With r²SCAN+rVV10, we obtain for BaNi3Zn5 in Cmcm a magnetization M of 0.00 μ_B/atom.

With r2SCAN, we obtain for CsNa2Pb2F7 in I4/mmm a magnetization M of 0.00 μ_B/atom.

Calculations on Li2RhAl in F-43m with PBE yield a magnetization M of 0.00 μ_B/atom.

With r²SCAN+rVV10, we obtain for Co3Ni2Rh in C2/m a magnetization M of 1.33 μ_B/atom.

With r²SCAN+rVV10, we obtain for CsPbAs in P3m1 a magnetization M of 0.00 μ_B/atom.

Calculations on Zr5Sn3S in P63/mcm with r2SCAN yield a magnetization M of 0.00 μ_B/atom.

Calculations on schreibersite (triiron phosphide) with r2SCAN yield a magnetization M of 1.74 μ_B/atom. Experimentally, it has a saturation moment per atom of 1.38 μB.

Calculations on RbFe2N2 in I4/mmm with r2SCAN yield a magnetization M of 0.00 μ_B/atom.

Calculations on Fe10B3 in C2/c with r2SCAN yield a magnetization M of 1.89 μ_B/atom.

Calculations on La2OS2 in P21/c with r2SCAN yield a magnetization M of 0.00 μ_B/atom.

Calculations on CsLi2CuS2 in I4/mmm with r²SCAN+rVV10 yield a magnetization M of 0.00 μ_B/atom.

Calculations on hcp osmium with r2SCAN yield a magnetization M of 0.00 μ_B/atom.